Computed values

Cr3Si-type Nb₃Si, (111)-plane biaxial strain: +2.4%, cell clamped out of plane
functional: r²SCAN
N(E) within ~0.2 eV of EF: 1.315 states/eV per atom
energy relative to the unstrained structure: 21.96 meV per atom
average in-plane stress (tensile positive): 8.778 GPa

IrPd₂ in I4/mmm
functional: mTASK
N(E) within ~0.2 eV of EF: 1.642 states/eV per atom
average Fermi velocity: 3.447 10⁵ m/s

Y₄PdCu₂Zn in R3̄m
functional: optB86b-vdW
N(E) within ~0.2 eV of EF: 0.623 states/eV per atom

Zr₆PdGa in Pm3̄
functional: GGA-PBEsol
N(E) within ~0.2 eV of EF: 1.082 states/eV per atom

TiPd₂CoSi₄ in Pm
functional: r²SCAN
N(E) within ~0.2 eV of EF: 0.403 states/eV per atom

La₃AuN₃ in P4/mmm
functional: rSCAN
N(E) within ~0.2 eV of EF: 0.255 states/eV per atom

NbPtCu₄ in F4̄3m, under biaxial strain of +2.4% in the (001) plane
functional: GGA-PBEsol
N(E) within ~0.2 eV of EF: 0.609 states/eV per atom
energy relative to the unstrained structure: 14.42 meV per atom
average in-plane stress (tensile positive): 7.399 GPa

Ta₅Al in Cmmm, under uniaxial strain of +0.75% in the [010] direction
functional: GGA-PBEsol
N(E) within ~0.2 eV of EF: 0.940 states/eV per atom
energy relative to the unstrained structure: 0.489 meV per atom
uniaxial tensile stress (negative in compression): 1.244 GPa